Calculated properties

At the GGA-PBEsol level, SiSn (P3m1, trigonal) shows a lattice constant a of 4.240 Å, a lattice constant c of 10.36 Å, a density of 4.534 g/cm³, a mean distance to the nearest neighbour of 2.512 Å and a shortest distance between two atoms other than H of 2.343 Å. At the GGA-PBEsol level, C3Nb2Ta (P-3m1, trigonal) shows a lattice constant a of 3.146 Å and a lattice constant c of 7.696 Å. At the r2SCAN meta-GGA level, Sb substituting for Si (next to 4 Si and 4 Ti) in ZrTi3Si8 (Amm2) (1 in 24) shows a lattice constant a of 7.229 Å, a lattice constant b of 3.596 Å, a lattice constant c of 14.01 Å, a mean distance from the doped site to its 8 nearest neighbours of 2.716 Å and a change in volume per atom of 2.088 %. At the DFT-LDA level, zinc-site copper in MgO2Zn (R-3m, rhombohedral) (sublattice concentration 1/7) shows a lattice constant a of 2.972 Å, a lattice constant c of 14.42 Å, a mean distance from the doped site to its 6 nearest neighbours of 2.113 Å and a change in volume per atom of -0.272 %. According to GGA-PBE, GeN4Si2 (Pm, monoclinic) has a lattice constant a of 7.803 Å, a lattice constant b of 2.985 Å, a lattice constant c of 7.813 Å and a β of the conventional cell of 119.8 °. According to r2SCAN meta-GGA, Sn substituting for Al (site 2 of 3) in Ga4Al3As7 (R3m) (1 in 9) has a lattice constant a of 4.038 Å, a lattice constant c of 68.99 Å, a mean distance from the doped site to its 4 nearest neighbours of 2.662 Å and a change in volume per atom of 1.727 %. According to GGA-PBEsol, a (110) film of lanthanum monoselenide (thickness t ≈ 8 Å) has a lattice constant a of 4.257 Å, a lattice constant b of 6.020 Å, a mean distance to the nearest neighbour of 2.952 Å and a height between the outermost atoms of 6.543 Å. At the GGA-PBEsol level, silicon-site indium (next to 9 Si, 2 Ti and 3 Zr) in Si4TiZr (F222, orthorhombic) (sublattice concentration 1/24) shows a lattice constant a of 4.956 Å, a lattice constant b of 8.465 Å, a lattice constant c of 8.790 Å, a mean distance from the doped site to its 14 nearest neighbours of 2.946 Å and a change in volume per atom of 1.895 %. At the r2SCAN meta-GGA level, In substituting for Ta (site 2 of 4) in TaSiC2 (P3m1) (25% In) shows a lattice constant a of 3.237 Å, a lattice constant c of 22.06 Å, a mean distance from the doped site to its 4 nearest neighbours of 2.155 Å and a change in volume per atom of 2.132 %. At the DFT-LDA level, arsenic-site tellurium (site 5 of 5) in Al4As5Ga2P (P3m1, trigonal) (sublattice concentration 1/15) shows a lattice constant a of 3.979 Å, a lattice constant c of 19.51 Å, a mean distance from the doped site to its 4 nearest neighbours of 2.677 Å and a change in volume per atom of 2.004 %. According to GGA-PBEsol, mercury-site lithium in GeHgN2 (P3m1, trigonal) (11.1% Li-doped) has a lattice constant a of 3.236 Å, a lattice constant c of 5.905 Å, a mean distance from the doped site to its 4 nearest neighbours of 2.059 Å and a change in volume per atom of -2.422 %. At the GGA-PBEsol level, cadmium-site copper in rock-salt cadmium(II) sulfide (sublattice concentration 1/16) shows a lattice constant a of 5.376 Å, a mean distance from the doped site to its 6 nearest neighbours of 2.557 Å and a change in volume per atom of -0.805 %. According to GGA-PBE, AlGaP2 (P3m1, trigonal) has a lattice constant a of 3.884 Å, a lattice constant c of 6.389 Å, a density of 3.157 g/cm³, a mean distance to the nearest neighbour of 2.381 Å and a shortest distance between two atoms of 2.378 Å. According to r2SCAN meta-GGA, Si4TiV (F222, orthorhombic) has a lattice constant a of 4.664 Å, a lattice constant b of 8.085 Å, a lattice constant c of 8.413 Å, a density of 4.421 g/cm³, a mean distance to the nearest neighbour of 2.486 Å and a mean distance from V to its 10 nearest neighbours of 2.621 Å. According to r2SCAN meta-GGA, CdMgSTe (P3m1, trigonal) has a lattice constant a of 4.348 Å, a lattice constant c of 14.21 Å, a density of 4.232 g/cm³, a mean distance to the nearest neighbour of 2.626 Å and a mean distance from Mg to its 4 nearest neighbours of 2.687 Å. In experiments on SnS2 (P-3m1), the density is 4.5 g/cm³ (288 to 298 K). At the GGA-PBE level, stannic sulfide (Fdd2, orthorhombic) shows a lattice constant a of 8.631 Å, a lattice constant b of 8.633 Å, a lattice constant c of 9.859 Å, a density of 3.306 g/cm³, a mean distance to the nearest neighbour of 2.431 Å and a mean distance from Sn to its 4 nearest neighbours of 2.431 Å. According to r2SCAN meta-GGA, iridium-site iron in IrRu3 (P-3m1, trigonal) (25% Fe-doped) has a lattice constant a of 2.710 Å, a lattice constant c of 17.14 Å, a mean distance from the doped site to its 12 nearest neighbours of 2.678 Å and a change in volume per atom of -0.790 %. At the r2SCAN meta-GGA level, Ag substituting for Mg in MgHgTe2 (R3m) (1 in 7) shows a lattice constant a of 4.603 Å, a lattice constant c of 22.48 Å, a mean distance from the doped site to its 4 nearest neighbours of 2.778 Å and a change in volume per atom of -0.608 %. At the r2SCAN+rVV10 level, Bi2GeSe4 (R3m, rhombohedral) shows a lattice constant a of 4.072 Å, a lattice constant c of 39.94 Å, a density of 7.005 g/cm³, a mean distance to the nearest neighbour of 2.818 Å and a mean spacing of the layers of 13.31 Å. According to GGA-PBE, Ca3Cu2O6Zn (P2/m, monoclinic) has a lattice constant a of 5.040 Å, a lattice constant b of 3.925 Å and a lattice constant c of 7.489 Å. At the DFT-LDA level, titanium-site magnesium in FeB-type titanium monosilicide (Pnma, orthorhombic) (12.5% Mg-doped) shows a lattice constant a of 6.524 Å, a lattice constant b of 3.591 Å, a lattice constant c of 4.962 Å, a mean distance from the doped site to its 7 nearest neighbours of 2.652 Å and a change in volume per atom of 2.252 %. At the GGA-PBEsol level, GaIn3P4 (P1, triclinic) shows a lattice constant a of 4.075 Å, a lattice constant b of 7.063 Å and a lattice constant c of 7.068 Å. At the PBE+D3(BJ) level, selenium-site antimony in MoSSe (P-6m2, hexagonal) (sublattice concentration 1/8) shows a lattice constant a of 3.207 Å, a lattice constant c of 12.55 Å, a mean distance from the doped site to its 3 nearest neighbours of 2.766 Å and a change in volume per atom of 1.047 %. According to r2SCAN meta-GGA, Hg2SeTe (R3m, rhombohedral) has a lattice constant a of 4.515 Å and a lattice constant c of 22.15 Å. At the GGA-PBE level, cadmium germanium nitride (R3m, rhombohedral) shows a lattice constant a of 3.349 Å and a lattice constant c of 17.41 Å. At the GGA-PBEsol level, titanium-site vanadium (site 2 of 2) in BST 50/50 (Pm, monoclinic) (25% V-doped) shows a lattice constant a of 3.922 Å, a lattice constant b of 3.926 Å, a lattice constant c of 7.843 Å, a mean distance from the doped site to its 6 nearest neighbours of 1.929 Å and a change in volume per atom of -1.969 %. According to GGA-PBE, nickel-site palladium in Al3Ni2 (R-3m, rhombohedral) (12.5% Pd-doped) has a lattice constant a of 2.800 Å, a lattice constant c of 30.94 Å, a mean distance from the doped site to its 12 nearest neighbours of 2.684 Å and a change in volume per atom of 1.792 %. According to GGA-PBE, In4P3Sb (P-43m, cubic) has a lattice constant a of 6.131 Å, a density of 4.857 g/cm³, a mean distance to the nearest neighbour of 2.636 Å and a mean distance from In to its 4 nearest neighbours of 2.657 Å. According to r2SCAN meta-GGA, HfVO4 (Cmmm) has a lattice constant a of 6.498 Å, a lattice constant b of 6.607 Å, a lattice constant c of 3.123 Å, a density of 7.267 g/cm³, a mean distance to the nearest neighbour of 1.952 Å and a shortest distance between two atoms of 1.889 Å. At the GGA-PBEsol level, Ca2AsH (P4/mmm) shows a lattice constant a of 4.708 Å and a lattice constant c of 3.845 Å. At the r2SCAN meta-GGA level, Cd substituting for Ga in GaAlAsSb (Pmm2) (1 in 8) shows a lattice constant a of 4.184 Å, a lattice constant b of 4.204 Å, a lattice constant c of 5.953 Å, a mean distance from the doped site to its 4 nearest neighbours of 2.694 Å and a change in volume per atom of 0.997 %. As measured, TiAl3 (I4/mmm) has a = 3.85 Å (tI8). According to GGA-PBEsol, D022 titanium trialuminide has a lattice constant a of 3.820 Å and a lattice constant c of 8.555 Å.